## reaction of Sc(OH)₂Cl with H₂O to form Sc(OH)₃ and HCl in the gas phase
collision-limit rate theory on ωB97M-V//ωB97X-D3(BJ) results
remark: this method missed its lab check on rates; no saddle was found, and the real rate may be far lower; a structure keeps a stray imaginary mode
log10 of an upper bound on the high-pressure-limit rate coefficient in cm³ molecule⁻¹ s⁻¹ at 100 °C: -16.3
log10 of an upper bound on the high-pressure-limit rate coefficient in cm³ molecule⁻¹ s⁻¹ at 200 °C: -14.8
log10 of an upper bound on the high-pressure-limit rate coefficient in cm³ molecule⁻¹ s⁻¹ at 300 °C: -13.8
log10 of an upper bound on the high-pressure-limit rate coefficient in cm³ molecule⁻¹ s⁻¹ at 400 °C: -13.1

## a bilayer of MoSSe (Se-Mo-S from the bottom) on MoSSe (S-Mo-Se from the bottom) sliding from AbA BcB to AbA CaC stacking, at +2% biaxial strain, sites lettered from the bottom, anions in capitals
LDA results
remark: not checked against measurements
shear domain-wall energy per unit length in the FK model: 0.987 eV/nm
Frenkel-Kontorova tensile soliton energy: 1.588 eV/nm
tensile domain wall width (Frenkel-Kontorova model): 5.42 nm